Computed values

* Pb2HfTiO6 (space group P4/mmm): PBE hole mass (harmonic mean over directions) 0.442 m_e